Mo4Cr [I4/m], neutral Mo vacancy, 25-atom cell | HSE03 | density of states within about 0.4 eV of the Fermi level: 0.547 states/eV per atom
orthorhombic NbPtAu [Cmcm], (001) facet, d_slab = 4.6 Å | GGA-PBEsol | surface energy: 1.9 J/m2